{"compound": "Y2ScAlO6", "space_group": "R3", "method": "LDA", "remark": "doubtful", "electron effective mass m* [mₑ]": 1.65}
{"compound": "SnGeSi4O12", "space_group": "C222", "method": "PBEsol", "electron effective mass m* [mₑ]": 0.79}
{"compound": "In2SeS", "space_group": "R3m", "method": "rev-vdW-DF2", "electron effective mass m* [mₑ]": 0.10}
{"compound": "Al2Ga2SbAs3", "space_group": "Cmm2", "method": "r2SCAN", "electron effective mass m* [mₑ]": 0.10}
{"compound": "SnGeSeTe", "space_group": "R3m", "method": "r2SCAN", "remark": "doubtful: the gap is so narrow that the bands may be inverted", "electron effective mass m* [mₑ]": 0.30}
{"compound": "CsKCd2Cl6", "space_group": "Fm-3m", "method": "TPSS", "electron effective mass m* [mₑ]": 0.26}
{"compound": "BN", "space_group": "P-6m2", "method": "PBEsol", "electron effective mass m* [mₑ]": 0.84}
{"compound": "Pb3Hf2TiO9", "space_group": "Cm", "method": "PBE", "electron effective mass m* [mₑ]": 1.46}
{"compound": "WMoS4", "space_group": "Cm", "system": "sheet, 2 layers", "method": "r²SCAN+D3(BJ)", "electron effective mass m* [mₑ]": 0.39}
{"compound": "BiSbS3", "space_group": "Cm", "system": "sheet, 1 layer thick", "method": "PBE+D3(BJ)", "electron effective mass m* [mₑ]": 0.28}
{"compound": "In3Al2GaN6", "space_group": "C2/m", "method": "PBEsol", "remark": "doubtful", "electron effective mass m* [mₑ]": 0.29}
{"compound": "MgZnSiO4", "space_group": "Imma", "method": "PBE+D3(BJ)", "electron effective mass m* [mₑ]": 0.34}